Computed values

| compound | space group | case | theory | remark | result |
|---|---|---|---|---|---|
| monoclinic gallium sesquioxide | - | Fe_Ga-H_i pair, charge 0, spin 2, on the Ga site with 6 O at a mean 2.00 Å, about C1 symmetry, nucleus: O with 3 Ga at 1.84 to 2.03 Å and 1 Fe at 2.17 Å, 2.17 Å from the atom with the most spin | r²SCAN on HSE06 geometries | in a test radical the isotropic part was over 25% off the all-electron value | isotropic ¹⁷O hyperfine coupling a -11.8 MHz; axial ¹⁷O hyperfine coupling b (A∥ = a + 2b) -2.25 MHz |
| monoclinic zirconium(IV) oxide | - | Pt_Zr defect, charge -3, spin 1/2, about C1 symmetry, nucleus: O with 4 Zr at 2.10 to 2.30 Å, 4.63 Å from the atom with the most spin | PBEsol on HSE06 geometries | this charge is never the stable one | isotropic ¹⁷O hyperfine coupling a -5.06 MHz; axial ¹⁷O hyperfine coupling b (A∥ = a + 2b) -1.52 MHz; quadrupole coupling eQVzz/h of ¹⁷O -0.72 MHz; net spin on the atom (in its Voronoi cell) 0.012 electrons |
| theta-Al2O3 | C2/m | Hf on Al's site next to Si on Al's site, charge +1, spin 1/2, on the Al site with 4 O at a mean 1.77 Å and the Al site with 6 O at a mean 1.93 Å, about Cs symmetry, nucleus: O with 3 Al at 1.78 to 1.84 Å, 3.14 Å from the atom with the most spin | PBEsol on HSE06 geometries | this charge is never the stable one | isotropic ¹⁷O hyperfine coupling a -106 MHz; axial ¹⁷O hyperfine coupling b (A∥ = a + 2b) -8.96 MHz; quadrupole coupling eQVzz/h of ¹⁷O 3.19 MHz; net spin on the atom (in its Voronoi cell) 0.080 electrons |
| monoclinic hafnium(IV) oxide | P2_1/c | Sc_Hf-Zr_Hf pair, charge +1, spin 1, about C1 symmetry, nucleus: O with 2 Hf at 2.16 to 2.26 Å and 1 Sc at 2.19 Å, 2.73 Å from the atom with the most spin | r²SCAN on HSE06 geometries | in a test radical the isotropic part was over 25% off the all-electron value | isotropic ¹⁷O hyperfine coupling a -44.7 MHz; axial ¹⁷O hyperfine coupling b (A∥ = a + 2b) -48.2 MHz |
| ordered Hf0.5Zr0.5O2 | Pc | Mn_Hf defect, polar orthorhombic phase, Hf and Zr in alternate (001) planes, charge -2, spin 5/2, about C1 symmetry, nucleus: O with 1 Hf at 2.08 Å, 2 Zr at 2.11 to 2.20 Å and 1 Mn at 2.34 Å, 2.34 Å from the atom with the most spin | hybrid DFT (HSE06) | - | isotropic ¹⁷O hyperfine coupling a -5.88 MHz; axial ¹⁷O hyperfine coupling b (A∥ = a + 2b) -1.21 MHz; quadrupole coupling eQVzz/h of ¹⁷O 1.40 MHz; field-gradient asymmetry η 0.78; net spin on the atom (in its Voronoi cell) 0.034 electrons; net s spin on the atom (in its PAW sphere) 0.003 electrons |
| α-quartz silicon(IV) oxide | P3_221 | Hf_Si-S_O pair, charge +1, spin 1/2, about C1 symmetry, nucleus: O with 2 Si at 1.60 to 1.62 Å, 3.05 Å from the atom with the most spin, the higher in isotropic coupling's size of 2 such | PBEsol on HSE06 geometries | - | isotropic ¹⁷O hyperfine coupling a -1.78 MHz; axial ¹⁷O hyperfine coupling b (A∥ = a + 2b) -3.12 MHz; quadrupole coupling eQVzz/h of ¹⁷O -4.71 MHz; net spin on the atom (in its Voronoi cell) 0.019 electrons |
| ZnO (zinc monoxide) | - | Ni_Zn defect, charge 0, spin 1, about Cs symmetry, nucleus: O with 1 Ni at 1.97 Å and 3 Zn at 1.97 to 1.98 Å, 1.97 Å from the atom with the most spin | hybrid DFT (HSE06) | - | isotropic ¹⁷O hyperfine coupling a -18.6 MHz; axial ¹⁷O hyperfine coupling b (A∥ = a + 2b) -4.92 MHz; quadrupole coupling eQVzz/h of ¹⁷O -0.29 MHz; field-gradient asymmetry η 0.36; net spin on the atom (in its Voronoi cell) 0.053 electrons; net s spin on the atom (in its PAW sphere) 0.004 electrons |
| HfSiO4 | I41/amd | F on O's site next to F on O's site, charge +1, spin 1/2, about C2 symmetry, nucleus: O with 1 Si at 1.63 Å and 2 Hf at 2.13 to 2.31 Å, 3.22 Å from the atom with the most spin, mean of 2 alike | PBEsol on HSE06 geometries | this charge is never the stable one | isotropic ¹⁷O hyperfine coupling a -6.30 MHz; axial ¹⁷O hyperfine coupling b (A∥ = a + 2b) -1.27 MHz; net spin on the atom (in its Voronoi cell) 0.015 electrons |